compound & space group & case & method & remark & lowest optical phonon at the zone centre (negative if imaginary) [cm⁻¹] \\
\hline
Ba2BiSbO6 & R-3 & - & MACE-MPA-0 (machine-learned potential) & - & 43.97 \\
tetragonal In$_{2}$AlP$_{2}$Sb & #119 & - & PBE & - & 42.05 \\
rock-salt YSe & Fm-3m & -1.2% biaxial strain in the (001) plane & PBEsol & - & 208.1 \\
SiGe & Ama2 & +2% uniaxial strain along [010] & Tersoff (force field) & - & 125.0 \\
orthorhombic GaAlNSb & #25 & - & MACE-MPA-0 (machine-learned potential) & doubtful: it relaxed to a cell whose proportions differ from the given one's by over 8% & 86.22 \\
B2PN & - & sheet, -3% biaxial strain in its plane & PBEsol & - & -105.2 \\
SnSi7 & P-43m & +0.5% biaxial strain in the (001) plane & PET-OMAD-S (machine-learned potential) & - & 83.40 \\
GaTa & Cmmm & -3% uniaxial strain along [010] & PBE & - & 67.05 \\